First-principles data

Crystal  System  Theory  Remark  Energy of dissociation at 0 K [eV]
the gas-phase dissociation MnF3⁺ → MnF2 + F⁺  -  ωB97M-V//ωB97X-D3(BJ)  not checked against measurements  8.66
gas-phase fragmentation of the SnH2(CO)⁻ anion to H⁻ and neutral SnH(CO)  -  ωB97M-V//ωB97X-D3(BJ)  not checked against measurements  2.54
gas-phase dissociation Ga(NHMe)3⁺ → Ga(NHMe)2 + NHMe⁺ (rearranged)  -  ωB97M-V//ωB97X-D3(BJ)  not checked against measurements  1.54
gas-phase dissociation GaCl3(C2H4)⁺ (in loosely held pieces) → GaCl3 + C2H4⁺  -  ωB97M-V//ωB97X-D3(BJ)  not checked against measurements; DFT may falsely share the charge between the ion's pieces  0.77
the gas-phase dissociation HfF3Cl⁻ → HfF2Cl + F⁻  -  ωB97M-V//ωB97X-D3(BJ)  not checked against measurements  4.20
the gas-phase dissociation InCp⁻ (rearranged) → In⁻ + Cp  -  ωB97M-V//ωB97X-D3(BJ)  not checked against measurements; an atom's spin-orbit lowering may be too small; more diffuse functions might bind the anion more; the ion is at best metastable  2.67
reaction AlH(NH2)2⁺(g) → Al(NH2)2(g) + H⁺(g)  -  ωB97M-V//ωB97X-D3(BJ)  not checked against measurements  8.08
gas-phase dissociation PHMe⁻ → PMe + H⁻  -  ωB97M-V//ωB97X-D3(BJ)  not checked against measurements  3.34
gas-phase dissociation BH(NMe2)⁺ → B(NMe2)⁺ + H  -  ωB97M-V//ωB97X-D3(BJ)  not checked against measurements  5.05
fragmentation of gaseous HfClBr⁺ to HfBr⁺ and a neutral Cl atom  -  ωB97M-V//ωB97X-D3(BJ)  not checked against measurements; spin-contaminated  4.61
Hf(NH2)3⁻ formation by gas-phase elimination of atomic Cl from HfCl(NH2)3⁻  -  ωB97M-V//ωB97X-D3(BJ)  not checked against measurements; the ion is at best metastable; a dipole-bound anion wouldn't show in this basis  4.98
gas-phase dissociation HfF(NMe2)3⁻ → Hf(NMe2)3 + F⁻  -  ωB97M-V//ωB97X-D3(BJ)  not checked against measurements; the ion is at best metastable  3.22
the gas-phase dissociation LaMe2(OH)⁻ → LaMe2⁻ + OH  -  ωB97M-V//ωB97X-D3(BJ)  not checked against measurements  5.08
gas-phase dissociation InMe2(NiPr2)⁺ → InMe(NiPr2) + CH3⁺  -  ωB97M-V//ωB97X-D3(BJ)  not checked against measurements  5.88
gas-phase dissociation InMe2(acac)⁻ → InMe2 + acac⁻  acac: acetylacetonato  ωB97M-V//ωB97X-D3(BJ)  not checked against measurements  1.58
the gas-phase dissociation AlMe(iBu)⁺ → AlMe⁺ + iBu  -  ωB97M-V//ωB97X-D3(BJ)  not checked against measurements  3.70